Computed values

HSE06 gives an N vacancy with added H near the interface of Si3N4 on the polar faces of GaN (1.5 Å into the amorphous Si3N4 from interface 1, the Ga face, (0001), of GaN against Si3N4) (remark: one site in one model; the defect moves or rebonds away from this site; the passivant doesn't stay bonded at the defect; not checked against measurements) a binding energy (positive if bound) relative to interstitial H 1.8 Å into the amorphous Si3N4 (Fermi level at the VBM of GaN) of -1.32 eV, a binding energy (positive if bound) relative to interstitial H 1.8 Å into the amorphous Si3N4 (Fermi level at mid-gap of GaN) of -1.27 eV and a binding energy (positive if bound) relative to interstitial H 1.8 Å into the amorphous Si3N4 (Fermi level at the CBM of GaN) of 0.13 eV.